DFT results

Zn₃Cd₃Se₅Te (P3m1), Cl on the Se site (site 2 of 5), 1 in every 15 substituted; AM05 (remark: doubtful: it includes the strain energy of another functional's geometry); substitution energy 1.00 eV
Se₈TeO₃ (C2); r2SCAN+rVV10 (remark: doubtful); threshold energy for strong absorption (10 per micrometer) 1.973 eV
Cd₂K₂STe₂ (C2/m), neutral Te self-interstitial, supercell size: 28 atoms, reference: pure elements; GGA-PBEsol; defect formation enthalpy ΔHf 0.92 eV
Co2Pt (I41/amd), (001) surface, 16.4 Å film; N12; DOS near EF (about ±0.2 eV) 1.303 states/eV per atom; maximum site-projected spin moment 1.821 Bohr magnetons
Tl2TiFCl4 (P4/mmm); HSE (remark: doubtful); theoretical largest energy gap near the Fermi level 2.239 eV
NiBaGe (Cmce), (001) surface, 3.9 Å thin film; r²SCAN; average nearest-neighbor distance 2.566 Å; slab thickness between the outermost nuclei 2.825 Å; shortest interatomic distance 2.191 Å
YPd2Sn, (110) film, about 7 Å thick, with Ni for the outermost Pd; GGA-PBEsol; DOS near EF (about ±0.2 eV) 0.525 states/eV per atom
Al₃Y₂ (Cmcm); r2SCAN+SOC (remark: doubtful: it includes the strain energy of another functional's geometry); formation energy per atom -0.52 eV/atom
shandite-type Tl₂Pd₃S₂, Ge on the Tl site (8-fold site), 1 in every 8 substituted; HSE; DOS near EF (about ±0.4 eV) 0.379 states/eV per atom
rutile-type RuO₂, (100) surface, 4.5 Å thin film; GGA-PBEsol; DOS near EF (about ±0.2 eV) 0.937 states/eV per atom
Mo4Rh5Zn (P4/mmm), (110) surface, 7.7 Å film; GGA-PBEsol; DOS near EF (about ±0.2 eV) 1.044 states/eV per atom
AuScBaS₃ (P2₁/m), (010) surface, 7.8 Å thin film; GGA-PBEsol; CBM depth below vacuum 3.38 eV
MoI₃ (Pmmn), Se on the I site (site 2 of 4), 1 in every 24 substituted; N12; net spin magnetic moment per cell 0.989 Bohr magnetons
RuTaSi (P2₁/m); HSE; DOS near EF (about ±0.4 eV) 0.450 states/eV per atom
Al₃Ga₂CuY₃ (P6̄2m); GGA-PBEsol (remark: without LO-TO splitting); highest-frequency Γ mode without LO–TO splitting 303 1/cm
MoN (P3m1); OFR2; DOS near EF (about ±0.4 eV) 0.570 states/eV per atom
Al₂InAs₃ (Pmn2₁), Sn on the In site, 1 in every 4 substituted; HSE; theoretical largest energy gap near the Fermi level 1.047 eV; theoretical HOMO-LUMO energy gap ΔEHL 0.000 eV
V₂Pb₂SrO₈ (R3̄m); r²SCAN; atomic volume 14.4 Å³/atom
Hf₂SrBaO₆ (Pm); GGA-PBEsol; one-third of the trace of the high-frequency dielectric tensor 3.077; orientationally averaged refractive index in the long-wavelength limit 1.754
IrIn2BiO8 (Cmmm), (010) surface, 3.5 Å film; MACE-MPA-0 (machine-learned potential) (remark: not the ground state); E_surf 0.55 J/m2
HgCd₄Te₅ (Cm); GGA-PBEsol; atomic volume 34.2 Å³/atom
Zn₃HgTe₄ (Cm), (010) surface, 8.7 Å thin film; BEEF-vdW (remark: doubtful: it includes the strain energy of another functional's geometry); E_surf 0.22 J/m2
Ir₂BaBAs (I4mm), (100) surface, 11.9 Å thin film; HSE; theoretical E_gap 0.00 eV
Ba₂SrNSb (P4/mmm); PET-OMat-S (machine-learned potential); atomic volume 32.5 Å³/atom
SrTeF₆ (C2/m), (010) surface, 9.5 Å thin film; HISS+SOC; theoretical minimum direct band gap 4.830 eV
CoTi₃Si₂ (Pnnm), (001) surface, 11.2 Å thin film; GGA-PBEsol; electron work function 4.12 eV
V5Sb4 (I4/m), W substituting for V (12-fold site), 1 in 15; OFR2 (remark: doubtful: it includes the strain energy of another functional's geometry); substitution energy 0.23 eV
CdSrBaAs₂ (Cmc2₁), (100) surface, 9.0 Å thin film; HSE; theoretical E_gap 1.09 eV
AgCsF₃ (I4/mcm); GGA-PBEsol; theoretical E_gap 0.00 eV
CdNaSbS₃ (C2/c), neutral S vacancy (6-fold site), cell size N_atoms = 24; r²SCAN; theoretical largest energy gap near the Fermi level 0.916 eV; theoretical HOMO-LUMO energy gap ΔEHL 0.916 eV
GaIn₂Se₃ (C2/m), Si on the Ga site, 1 in every 6 substituted; HSE06+D3(BJ) (remark: doubtful: it includes the strain energy of another functional's geometry); substitution energy 1.91 eV
Mg₁₀LaBa₃Si₆ (I4mm); r²SCAN; DOS near EF (about ±0.4 eV) 0.290 states/eV per atom; formation energy referenced to the P4mm phases of La₂Mg₅Si₃ and Ba₂Mg₅Si₃ 18.26 meV/atom